In2Al3GaAs4P2 [Cm], at 1 GPa by PET-OMat-S+D3(BJ) (machine-learned potential) (remark: without LO-TO splitting) -> highest-frequency Γ mode without LO–TO splitting 395 cm^-1
strontium tin oxide (Sr₂SnO₄) [Cmce, no. 64], under 2.5 GPa pressure by MACE-MPA-0 (machine-learned potential) (remark: without LO-TO splitting) -> highest-frequency Γ mode without LO–TO splitting 736 cm^-1
HfRh2Al [Fm-3m] by LDA (remark: without LO-TO splitting) -> highest-frequency Γ mode without LO–TO splitting 271 cm^-1
Hf₂Ti₂GeSi [P4mm, no. 99] by r2SCAN (remark: without LO-TO splitting) -> highest-frequency Γ mode without LO–TO splitting 355 cm^-1
Na2Li2TiO4 [C2/m], on the lattice of Na2Li2HfO4 by r2SCAN (remark: without LO-TO splitting) -> highest-frequency Γ mode without LO–TO splitting 618 cm^-1
half-Heusler TaFeSb [F-43m], +0.8% biaxial strain in the (111) plane by r2SCAN (remark: without LO-TO splitting) -> highest-frequency Γ mode without LO–TO splitting 275 cm^-1
calcium palladium rhodium germanide (CaPdRhGe₂) [I4̄m2, no. 119] by PBEsol (remark: without LO-TO splitting) -> highest-frequency Γ mode without LO–TO splitting 250 cm^-1
CaMg₃H₄P₄ [P2, no. 3] by r2SCAN (remark: doubtful: it relaxed to a cell whose proportions differ from the given one's by over 8%; without LO-TO splitting) -> highest-frequency Γ mode without LO–TO splitting 2340 cm^-1
hafnium titanium rhodium phosphide (Hf₃TiRh₄P₄) [P4̄3m, no. 215], keeping the Hf₃TiRh₄As₄ lattice by HSE06 (remark: without LO-TO splitting) -> highest-frequency Γ mode without LO–TO splitting 289 cm^-1
B2 RhGa [Pm3̄m, no. 221] by PBEsol (remark: without LO-TO splitting) -> highest-frequency Γ mode without LO–TO splitting 193 cm^-1
ordered Rb₀.₈K₀.₂H [R3̄m, no. 166] by LDA (remark: without LO-TO splitting) -> highest-frequency Γ mode without LO–TO splitting 749 cm^-1
TaPdZn₂ intermetallic [P4/mmm, no. 123] by PET-OMat-S (machine-learned potential) (remark: without LO-TO splitting) -> highest-frequency Γ mode without LO–TO splitting 203 cm^-1
scandium gallium nitride (ScGa₂N₃) [Imm2, no. 44] by r2SCAN (remark: without LO-TO splitting) -> highest-frequency Γ mode without LO–TO splitting 648 cm^-1
Rb₂PdSSe [Imm2, no. 44] by r2SCAN+D3(BJ)-ATM (remark: without LO-TO splitting) -> highest-frequency Γ mode without LO–TO splitting 309 cm^-1
Ti3S2Se4 [P3m1], -1% biaxial strain in the (0001) plane by rVV10 (remark: without LO-TO splitting) -> highest-frequency Γ mode without LO–TO splitting 348 cm^-1
Pt₂AuIn intermetallic [P4/mmm, no. 123] by MACE-MPA-0 (machine-learned potential) (remark: without LO-TO splitting) -> highest-frequency Γ mode without LO–TO splitting 151 cm^-1
vanadium germanide (V₅Ge) [Cmmm, no. 65], under 5 GPa pressure by r2SCAN (remark: without LO-TO splitting) -> highest-frequency Γ mode without LO–TO splitting 343 cm^-1
MoPt₂Zn intermetallic [P4/mmm, no. 123], keeping the MoRh₂Zn lattice by PET-OMat-S (machine-learned potential) (remark: without LO-TO splitting) -> highest-frequency Γ mode without LO–TO splitting 247 cm^-1
Nb₅Mo₃ intermetallic [P4/mmm, no. 123], -2% equibiaxial strain in (100) by SevenNet-l3i5 (machine-learned potential) (remark: without LO-TO splitting) -> highest-frequency Γ mode without LO–TO splitting 199 cm^-1
Ba2IrNiO6 [Fm-3m], +3% biaxial strain in the (001) plane, other dimensions held by PET-OMat-S (machine-learned potential) (remark: without LO-TO splitting) -> highest-frequency Γ mode without LO–TO splitting 658 cm^-1
MgAl2TiO6 [R-3] by rigid-ion Morse (force field) (remark: without LO-TO splitting) -> highest-frequency Γ mode without LO–TO splitting 825 cm^-1
MgAl2SeS2Te [P1] by SevenNet-0 (machine-learned potential) (remark: without LO-TO splitting) -> highest-frequency Γ mode without LO–TO splitting 381 cm^-1
Cu₂Al₃ intermetallic [P3̄m1, no. 164], shear strain of +2.4% between the [112̄0] and [0001] directions by PET-OMat-S (machine-learned potential) (remark: without LO-TO splitting) -> highest-frequency Γ mode without LO–TO splitting 346 cm^-1
monoclinic Cu₂GeS₃, uniaxially strained by +1.6% along [001], zero transverse strain by r2SCAN (remark: without LO-TO splitting) -> highest-frequency Γ mode without LO–TO splitting 391 cm^-1
In₂GaTeSe₂ [P3m1, no. 156], uniaxially strained by +1.6% along [112̄0], zero transverse strain by PET-OMAD-S+D3(BJ) (machine-learned potential) (remark: without LO-TO splitting) -> highest-frequency Γ mode without LO–TO splitting 253 cm^-1
ordered In₀.₇₅Al₀.₂₅As [Pm, no. 6] by PET-MAD-S 1.6 (machine-learned potential) (remark: without LO-TO splitting) -> highest-frequency Γ mode without LO–TO splitting 337 cm^-1
ZrSn₂Se₄Te₂ [P3m1, no. 156] by rVV10 (remark: without LO-TO splitting) -> highest-frequency Γ mode without LO–TO splitting 222 cm^-1
In₄Ga₃N₃As₄ [R3m, no. 160] by r2SCAN (remark: without LO-TO splitting) -> highest-frequency Γ mode without LO–TO splitting 612 cm^-1
Mo7Rh [P4/mmm] by MACE-MPA-0 (machine-learned potential) (remark: without LO-TO splitting) -> highest-frequency Γ mode without LO–TO splitting 215 cm^-1
TiCuZnIn intermetallic [F4̄3m, no. 216] by PBEsol (remark: without LO-TO splitting) -> highest-frequency Γ mode without LO–TO splitting 209 cm^-1
copper mercury oxide (Cu₂HgO₃) [R3̄m, no. 166] by r2SCAN (remark: without LO-TO splitting) -> highest-frequency Γ mode without LO–TO splitting 559 cm^-1
K2PBr5 [I4mm] by r2SCAN (remark: without LO-TO splitting) -> highest-frequency Γ mode without LO–TO splitting 390 cm^-1